Computed values

Compound & Space group & System & Functional & Remark & ΔE_sub [eV] \\
\hline
WAlO4 & Cmmm & Mo substituting for W, 1 in 4 & WC & doubtful: it includes the strain energy of another functional's geometry & 0.38 \\
chalcopyrite zinc silicon arsenide & #122 & In substitutional on Si (InSi), site fraction 1/8 & LDA & doubtful: it includes the strain energy of another functional's geometry & 0.56 \\
ScIrRh6 & Fm-3m & Zr substituting for Sc, 1 in 4 & r²SCAN+SOC & doubtful: it includes the strain energy of another functional's geometry & 0.07 \\
Ca2MgCu3As4 & #115 & Au substitutional on Cu (AuCu) (4-fold site), site fraction 1/12 & SevenNet-l3i5 (machine-learned potential) & - & -0.29 \\
Zr5C4N & #12 & O substitutional on C (OC) (site 2 of 2), site fraction 1/12 & r2SCAN & - & -4.24 \\
Ba2LaNbO6 & #12 & P substitutional on O (PO) (5-fold site), site fraction 1/24 & BLYP & doubtful: it includes the strain energy of another functional's geometry & 6.73 \\
In2Ga4P3As3 & P1 & Mg substituting for In (next to 2 As and 2 P), 1 in 4 & PET-OMAD-S (machine-learned potential) & - & -0.06 \\
Sc4Rh2CoZn & #166 & Ir substitutional on Rh (IrRh), site fraction 1/8 & r²SCAN+rVV10 & - & -0.29 \\